DFT results

Y2PtSi in Amm2 was studied in LDA, where its mean density of states in a window of roughly ±0.2 eV centred on EF equals 0.662 states/eV per atom and its Fermi-surface average of vF equals 3.023 10⁵ m/s.
Within HSE06, a slab model of the (100) surface of In8Se (thickness of about 11 Å, with substitution of the outermost In by Ga) is found to have a mean density of states in a window of roughly ±0.2 eV centred on EF of 0.356 states/eV per atom.